1. BaSrMnWO6 in F-43m, #216: PBEsol+U+SOC (remark: doubtful: it includes the strain energy of another functional's geometry) alloy formation enthalpy from the Fm-3m parent compounds Ba2MnWO6 and Sr2MnWO6 3.642 meV atom⁻¹